Calculated properties

Zr$_{2}$CIn MAX phase by PW91 → theoretical bandgap energy 0.0 eV
BaMn2HfO6 (R3) by DFT (PBEsol) → largest on-site spin moment 3.861 μB, harmonic mean of the directional hole effective masses 2.252 m0
Ca2 F6 Mn1 (Cmce) by DFT (r2SCAN) → magnetic moment 0.0 μ_B/atom
Lu1 Ni2 Si2 (I4/mmm), ε$_{biax}$ = -3% in the (001) plane by DFT (r2SCAN) → min. optical phonon freq. at Γ (imag. as negative) 147.3 cm-1